With r²SCAN, we obtain for LiMgH3 (space group Pnma) a magnetic moment of 0.00 μB per atom. Calculations on spinel ZnRh2O4 (temperature: 300) with r²SCAN yield a lattice thermal conductivity in its best direction at 300 K by the Boltzmann equation in r2SCAN of 52.60 W/(m K), a mean lattice thermal conductivity with one isotope of each element at 300 K by the Boltzmann equation in r2SCAN of 54.79 W/(m K), a share of the heat-carrying phonons' scattering that is by four-phonon collisions at 300 K by the Boltzmann equation in r2SCAN of 6 % and a free path beyond which half of the heat is carried at 300 K by the Boltzmann equation in r2SCAN of 182.5 nm.